Calculated properties

Q: What does optB88-vdW//rev-vdW-DF2 give for SiH<sub>3</sub>Cl(ad) → SiH<sub>2</sub>Cl(ad) + H(ad) on Co/Si-terminated CoSi(100) precovered with CH<sub>2</sub>CHCH<sub>2</sub> at 3.4 × 10¹⁴ cm⁻² (A = 1.17 nm²) (remark: not checked against measurements; the layer rearranges into a higher form than its reference, and a lower one may exist; it may split as it lands)?
A: The reaction energy with each species adsorbed separately is -0.32 eV.

Task: estimate the HSE06-D3(BJ)//r²SCAN+rVV10 result for the reaction O-H* + O-SnMe3* → (O)2SnMe2* + CH4 (later ligand exchange; following O-H* + SnMe4 → O-SnMe3* + CH4; the grafted Sn is bonded to one O of the surface) on amorphous SiO2 with 4.1 OH per nm² (1.45 nm² cell) (remark: not checked against measurements; one patch of a glass that a learned potential made).
Answer: reaction energy, separated-product limit, at the best site found -0.29 eV

Q: What does r²SCAN+rVV10//rev-vdW-DF2 give for the reaction Ru(CH2CHCHCH2)(PhEt)* → Ru(PhEt)* + CH2CHCHCH2* on Ru(0001) (PhEt: ethylbenzene) (remark: this method puts whole depositions too far uphill; a bond is so stretched that an adsorbate may be little more than its pieces)?
A: The reaction energy with each species adsorbed separately is -0.80 eV.

Task: estimate the r²SCAN+rVV10 result for the ligand transfer F* + SiHCl(CH3)2 → H* + SiFCl(CH3)2, which hands H to a top Zr atom (originally bonded to 5 F and 3 O) on fluorinated (-111) surface of monoclinic ZrO<sub>2</sub> with 18.0 F atoms per nm² (cell area 1.33 nm²) (remark: not checked against measurements; the product has a lower form; the starting site has a lower form; the surface is metastable, as it has a lower form).
Answer: reaction energy from the separated reactants to the separated products 0.79 eV and desorption energy of the product molecule 0.64 eV

Q: What does RPBE//rev-vdW-DF2 give for the reaction SiH3CH3* → SiH2CH3* + H* on Si-terminated IrSi(011) (axes b < a < c) precovered with 2.5 CH2CHCH2 per nm² (A = 1.57 nm²) (remark: not checked against measurements)?
A: The reaction energy with each species adsorbed separately is -1.19 eV.

Q: What does r²SCAN+rVV10 give for the etch step (*Si)SiBr3 + H(g) → *Si• + SiHBr3(g) (H• breaking the last Si-Si back bond) on hydrogen-terminated silicon (111) with one Si-H bond per top-layer atom (in-plane cell area of 1.15 nm²) (remark: not checked against measurements)?
A: The reaction energy from separated reactants to separated products is -0.84 eV, the reaction energy before product desorption (relative to isolated reactants) is -1.16 eV and the desorption energy E<sub>des</sub> of the volatile product is 0.32 eV.

Q: What does r²SCAN+rVV10//rev-vdW-DF2 give for the reaction Rh(hfac)(CO)2* → Rh(hfac)(CO)* + CO* on Rh(100) (hfac: hexafluoroacetylacetonate) (remark: this method puts whole depositions too far uphill)?
A: The reaction energy with each species adsorbed separately is -0.05 eV.

Q: What does optB88-vdW//rev-vdW-DF2 give for the reaction Al(N(CH3)2)2(Me-amd)* → Al(N(CH3)2)2* + Me-amd* on Al/Cu-terminated θ-CuAl2(101) (Me-amd: N,N'-dimethylacetamidinate) (remark: this method puts whole depositions too far uphill)?
A: The reaction energy with each species adsorbed separately is 0.26 eV.

Q: What does RPBE//rev-vdW-DF2 give for the elementary step NH<sub>2</sub>(ads) + O(ads) → NH(ads) + OH(ads) on D023-ZrAl<sub>3</sub>(110) (Al termination) (remark: not checked against measurements)?
A: The reaction energy with each species adsorbed separately is 0.64 eV.

Q: What does r²SCAN on r²SCAN+rVV10 geometries give for the reaction Mg-O + HF → Mg-F + H-O of one molecule with one Mg-O bond in vitreous MgAl<sub>2</sub>O<sub>4</sub> (min. found across such bonds) (remark: the same calculation in r2SCAN+rVV10 missed its lab check on reaction energies; a learned potential made the glass; the search is unsure in glasses with a metal; the attacked bond doesn't fully break; includes a lasting rearrangement of the glass)?
A: The energy of the product minus that of the free molecule plus the empty glass is -1.73 eV.

Task: estimate the RPBE//r²SCAN+rVV10 result for the reaction O-Ti(NMe2)3* + O3 → O-Ti(NMe2)2(NMeCH2-OOOH)* (oxidant's insertion; following O-H* + Ti(NMe2)4 → O-Ti(NMe2)3* + HNMe2; the grafted Ti is bonded to one O of the surface) on hydroxylated anatase TiO<sub>2</sub>(001) (4.7 terminal OH nm⁻²) (surface supercell of 1.28 nm²) (remark: not checked against measurements; the starting surface has a lower form).
Answer: energy change on going from the separated reactants to the product -1.14 eV

Q: What does optB88-vdW//rev-vdW-DF2 give for RuH<sub>2</sub>(PF<sub>3</sub>)<sub>2</sub>* → RuH(PF<sub>3</sub>)<sub>2</sub>* + H* on Al/Ru-terminated RuAl(110) (remark: this method puts whole depositions too far uphill; a bond is so stretched that an adsorbate may be little more than its pieces; a ligand is bound by another atom than usual)?
A: The reaction energy with each species adsorbed separately is 0.01 eV.